{"compound": "β-gallium sesquioxide", "space_group": "C2/m", "system": "Ag_Ga center, charge 0, spin 1, on the Ga site with 6 O at a mean 2.00 Å, about Cs symmetry, nucleus: Ga with 4 O at 1.83 to 1.86 Å, 3.36 Å from the atom with the most spin, mean of 2 alike", "method": "HSE", "remark": "the isotropic part lacks core polarization", "isotropic ⁶⁹Ga hyperfine coupling a [MHz]": -10.5, "axial ⁶⁹Ga hyperfine coupling b (A∥ = a + 2b) [MHz]": 1.05}
{"compound": "wurtzite GaN", "space_group": "P63mc", "system": "Mn on Ga's site next to interstitial F, charge 0, spin 3/2, about Cs symmetry, nucleus: Ga with 4 N at 1.93 to 1.94 Å, 3.26 Å from the atom with the most spin, mean of 2 alike", "method": "r²SCAN on HSE06 geometries", "remark": "the isotropic part lacks core polarization; in a test radical the isotropic part was over 25% off the all-electron value", "isotropic ⁶⁹Ga hyperfine coupling a [MHz]": 27.1, "axial ⁶⁹Ga hyperfine coupling b (A∥ = a + 2b) [MHz]": 1.73}
{"compound": "zinc-blende GaAs", "space_group": "F-43m", "system": "N on As's site next to Sn on Ga's site, charge 0, spin 1/2, about C3v symmetry, nucleus: Ga with 4 As at 2.45 to 2.47 Å, 5.95 Å from the atom with the most spin, mean of 3 alike", "method": "PBEsol on HSE06 geometries", "remark": "a mean over unlike nuclei or directions; the isotropic part lacks core polarization", "isotropic ⁶⁹Ga hyperfine coupling a [MHz]": 47.3, "axial ⁶⁹Ga hyperfine coupling b (A∥ = a + 2b) [MHz]": 1.04}
{"compound": "zinc-blende GaP", "space_group": "F-43m", "system": "N on P's site next to a vacancy of P, charge 0, spin 1/2, about C1 symmetry, nucleus: Ga with 3 P at 2.38 to 2.48 Å, 3.94 Å from the atom with the most spin", "method": "PBEsol on HSE06 geometries", "remark": "this charge is never the stable one; the isotropic part lacks core polarization", "isotropic ⁶⁹Ga hyperfine coupling a [MHz]": 442, "axial ⁶⁹Ga hyperfine coupling b (A∥ = a + 2b) [MHz]": 11.2}